When Pt₂Co₃Rh₅Ni₆ (space group Fmm2, #42) is calculated with r2SCAN meta-GGA, the density of states N(E) averaged over approximately EF ± 0.4 eV is 1.014 states/eV per atom, the spin polarization near EF is -50.10 %, the largest local spin magnetic moment μ_spin is 2.187 μ_B and the energy relative to the composition-weighted average of PtCo₄Ni₃ and PtRh₄Ni₃ in their Pmm2 forms is -3.537 meV atom⁻¹.

We ran OFR2 on ordered Lu₂Zr₁.₅Ti₀.₅O₇ (space group R-3m, #166) (remark: doubtful) and found that its harmonic mean of the directional hole effective masses is 1.288 m0.

We ran MEAM (force field) on a (1 1 1)-oriented gamma-Ni surface (film 6.0 angstroms in thickness) and found that its surface energy σ is 1.60 J/m^2. In experiments on Ni (Fm-3m), the mean surface energy is 1.82 J/m².

We ran DFT (PBEsol) on F_O in MgH₆Cu₃O₆Cl₂ (space group P-3m1, #164) (1/18 substitution) and found that its substitution energy is -0.33 eV.

We ran r2SCAN meta-GGA on a (1 1 0)-oriented TaRu₂Fe surface (space group Fm-3m, #225) (film 4.3 angstroms in thickness) and found that its electron work function is 4.52 eV.

When a (101) slab of RuIrCu (thickness of about 10 Å, with substitution of the outermost Cu by Ni) is calculated with HISS, the electron work function is 4.75 eV.

When Te_Al in AgAlS₂ (space group P3m1, #156) (doped with 25% tellurium) is calculated with vdW-DF2, the computed widest DOS gap near the Fermi level EF is 0.531 eV and the computed E_gap (HOMO-LUMO) is 0.000 eV. Measurements on undoped AgAlS2 (chalcopyrite, I-42d) find a band gap of 3.13 eV.

When a (10-10)-oriented Li₃LaAs₂ surface (space group P-3m1, #164) (film 11.2 angstroms in thickness) is calculated with HSE12s, the computed min. direct gap is 0.917 eV.

When a (1 1 0)-oriented VMn₂Ga surface (space group Fm-3m, #225) (film 4.1 angstroms in thickness) is calculated with r2SCAN meta-GGA (remark: doubtful), the magnetic moment is 1.24 μB/atom.

When a (110) slab of Zr₂PdAl (with a thickness of about 11 Å) is calculated with TM, the density of states N(E) averaged over approximately EF ± 0.2 eV is 0.764 states/eV per atom.

When Ag substituting for Zn (site 6 of 6) in CdZn3S2Te2 (space group Cm) (1 in 12) is calculated with r2SCAN meta-GGA, the lattice constant a is 28.57 angstrom, the lattice constant b is 4.074 angstrom, the c lattice constant is 7.252 angstrom, the average distance from the dopant site to its 4 nearest neighbors is 2.638 angstrom and the change in cell volume per atom is 0.428 %.

When a (1 1 0)-oriented Ir₂CoPt surface (space group P4mm, #99) (film 5.7 angstroms in thickness) is calculated with r2SCAN meta-GGA (remark: doubtful), the magnetic moment is 0.56 μB/atom.